## wurtzite gallium mononitride (P6$_{3}$mc), nearest-neighbor $\mathrm{Be_{i}}$–$\mathrm{P_{N}}$ pair, charge +1, spin 1/2, about Cs symmetry, nucleus: Ga with 4 N at 1.94 to 2.09 Å and 1 Be at 2.40 Å, 2.4 Å from the atom with the most spin, mean of 2 alike
DD-PBE0 on HSE06 geometries results
remark: this charge is never the stable one
⁶⁹Ga quadrupole coupling constant: 30.2 MHz
spin density integrated over the atom's Voronoi cell: 0.051 electrons